Within LAK ΔSCF on r²SCAN geometries, a Zn atom (with a share of the trapped electrons; neighbours O at 1.94, 2.01 and 2.22 Å; nearest metal Zn at 2.32 Å; 2.02 Å from the defect) at an O vacancy holding one H (charge -1; as H on metal; the missing O was bonded to 5 Zn; nearest metals Zn at 2.0 Å, Zn at 2.0 Å, Zn at 2.2 Å, Zn at 2.4 Å and Zn at 2.5 Å) in gallium zinc oxide (amorphous, 1 Ga per 5 Zn) (remark: not checked against measurements; a learned potential made the glass; it may ionize in a larger cell; metals trap two of the electrons, and in HSE06 such forms are almost never as stable as charge +1; without the cell's charged background, about 0.2 eV higher per unit of positive charge) is found to have a ΔBE(Zn 2p) relative to the Zn mean in the defect-free film of -0.63 eV.

Within PBEsol ΔSCF on HSE06 geometries, a Zn atom (bonded to 3 O at 1.99 to 2.10 Å and 1 Ga at 2.46 Å; 1.8 Å from the defect's centre; 3.9 Å into the amorphous InGaZnO4 from the interface) at an O vacancy (charge 0; 3.9 Å into the amorphous InGaZnO4 from the interface) in a stack of amorphous InGaZnO₄ with an amorphous Al₂O₃ overlayer (remark: atoms' shifts narrowly missed their lab check; one small model of the interface; includes a wider rearrangement of the stack) is found to have a ΔBE (Zn 2p, same atom, with defect minus without) of -0.54 eV, an initial-state contribution to the Zn 2p core-level shift relative to the same atom without the defect of 0.08 eV and a Zn 2p ΔBE, final-state part (with defect minus without, same atom) of -0.62 eV.